Crystal, Method, Calculated band gap of the second layer [eV]
junction between In0.5Ga0.5As0.1875P0.375Sb0.4375 and In0.8125Al0.1875As0.6875P0.3125 on a (001) In0.4375Ga0.5625As substrate, HSE06+SOC, 1.051